First-principles data

We ran r2SCAN+rVV10, from the optical spectrum on Hf2Sb3Te (space group Cm) and found that its plasma frequency ω_p of the free electrons is 3.04 eV. We ran derived from perturbation theory for the dielectric response (r2SCAN) on triclinic scandium thiophosphate (space group P-1, no. 2) and found that its in-plane birefringence Δn is 0.175. When AlB2-type yttrium diboride is calculated with r2SCAN, the mass density is 5.04 g/cm3, the E_compound − E_competing phases is -5 meV/atom, the atomisation energy per atom is 6.13 eV per atom and the total density of states (TDOS) at E_F is 0.28 per eV per atom. When YB2 (P6/mmm) is measured, the density is 5.05 g/cm³ (AlB2 type, calculated from lattice parameters). We ran r2SCAN on CsCl-type ZrZn and found that its total magnetic moment per atom is 0.00 μ_B/atom. We ran r2SCAN on monoclinic NaLiY2O4 (space group C2, no. 5) and found that its volume is 13.2 Å3/atom. When monoclinic CsAsS2 (space group C2/m, no. 12) is calculated with the Bethe-Salpeter equation (on r2SCAN's bands), the lowest singlet exciton binding energy from the Bethe–Salpeter equation is 0.590 eV and the singlet–triplet exchange splitting of the lowest exciton is 289.1 meV. We ran r2SCAN+rVV10, from the optical spectrum on tetragonal BaCdSb2 (space group I4/mmm, no. 139) and found that its plasma frequency ω_p of the free electrons is 3.29 eV. When cubic BaPtCd (space group F-43m, no. 216) is calculated with r2SCAN+rVV10, the mass density is 8.26 g/cm3, the E_compound − E_competing phases is 196 meV/atom, the atomisation energy per atom is 3.72 eV per atom and the total density of states (TDOS) at E_F is 0.46 per eV per atom. When trigonal Zr2PCl2 (space group P-3m1, no. 164) is calculated with r2SCAN+rVV10, the formation energy per atom is -1.85 eV per atom. We ran a symmetry test for piezoelectricity on monoclinic Cs3Pb2F7 (space group C2/c, no. 15) and found that its absolute value of the piezoelectric charge constant d_33 along the c axis is 0.0 pC/N, its maximum electromechanical coupling coefficient k_t² is 0.0 %, its largest d_33 over all crystal orientations is 0.0 pC/N, its maximum longitudinal piezoelectric constant e_33 is 0.00 C m⁻², its maximum e31,f is 0.00 C m⁻² and its maximum longitudinal piezoelectric voltage coefficient is 0 mV m/N. When monoclinic antimony telluride iodide (space group C2/m, no. 12) is calculated with derived from G₀W₀@r2SCAN (with r2SCAN's spin-orbit coupling added), the computed absolute difference between the G0W0+SOC band gap and 1.7 eV is 0.42 eV. When SrMg2MoN4 (space group I-42m) is calculated with HSE06, the computed bandgap energy is 3.40 eV. When hexagonal BaZn2 (space group P6/mmm, no. 191) is calculated with r2SCAN, the α_sol (flat surface) is 32 %, the LSPR quality factor −ε′/ε″ (λ = 555 nm) is 1.41, the reflectivity at 555 nm is 68 %, the luminous transmittance in daylight (10 nm film) is 51 %, the reflectance contrast between polarisations at 555 nm is 27 points and the intermediate-to-maximum principal plasma frequency ratio is 1. We ran r2SCAN on cubic YCd2In (space group Fm-3m, no. 225) and found that its volume is 23.6 Å3/atom. We ran r2SCAN+rVV10 on demicheleite-(Cl) (bismuth sulfide chloride) (space group Pnma, no. 62) and found that its computed bandgap energy is 2.49 eV. As measured, it has a band gap of 1.89 eV (SbSI type). When monoclinic iridium triiodide (space group C2/m, no. 12) is calculated with r2SCAN+rVV10, the formation energy per atom is -0.20 eV per atom. We ran HSE06 on monoclinic MgBe4S5 (space group P21, no. 4) and found that its computed E_g (direct) is 5.05 eV. When tetragonal Mg3Sn (space group I4/mmm, no. 139) is calculated with r2SCAN, for the best-conducting or the mean polarisation, the ħω_p of the lowest plasmon (most conductive polarisation or polarisation average) is 12.50 eV. We ran r2SCAN on tetragonal Ru2RhPt4H (space group I4/mmm, no. 139) and found that its width of the photon-energy interval showing hyperbolic behaviour is 0.00 eV, its CIELAB chroma C*_ab is 2, its lightness L* is 89, its a* (CIE 1976 L*a*b*) is 0.00, its b* (yellowness/blueness) is 2 and its minimum plasma frequency over polarization directions is 5.29 eV. When rhombohedral K4H3(OH) (space group R3m, no. 160) is calculated with rev-vdW-DF2, the mass density is 1.64 g/cm3 and the E_compound − E_competing phases is 15 meV/atom. We ran r2SCAN+rVV10 on hexagonal CsYO2 (space group P63/mmc, no. 194) and found that its formation energy per atom is -2.97 eV per atom. When Na3ScF6 (space group P21/c) is calculated with r2SCAN+rVV10, the frequency of the lowest Γ-point optical mode is 36 1/cm and the wavenumber of the highest vibrational mode at the Brillouin zone center with TO–LO splitting is 597 1/cm. When Li2Au (space group I4/mcm) is calculated with r2SCAN, from the optical spectrum, the plasma frequency ω_p of the free electrons is 6.15 eV. When BiTa2Se4 (space group R-3m) is calculated with r2SCAN+D4, the mass density is 9.10 g/cm3, the E_compound − E_competing phases is 16 meV/atom and the total density of states (TDOS) at E_F is 0.45 per eV per atom. We ran r2SCAN on orthorhombic Cu2SiSe3 (space group Cmc21, no. 36) (no spin) and found that its volume is 20.7 Å3/atom. When orthorhombic RaBa3N (space group Cmcm, no. 63) is calculated with r2SCAN, the computed bandgap energy is 0.00 eV. When CsNi3As3 (space group P63/m) is calculated with r2SCAN+rVV10, the total magnetic moment per atom is 0.00 μ_B/atom. When rhombohedral silver orthovanadate (space group R3c, no. 161) (gap: HSE06, wavelength: 589, thickness: 500) is calculated with r2SCAN, the computed E_P at the smallest direct gap is 0.01 eV. When beta-sodium metagallate is calculated with r2SCAN, the computed E_g (direct) is 3.56 eV. When tetragonal AcBiTe (space group I4/mmm, no. 139) is calculated with r2SCAN, the volume is 35.7 Å3/atom. We ran r2SCAN on CdSn2Br6 (space group R-3m) and found that its clamped-ion dielectric permittivity ε(∞) is 4.70. We ran r2SCAN on trigonal potassium hexafluorotitanate(IV) (space group P-3m1, no. 164) and found that its formation energy per atom is -3.53 eV per atom.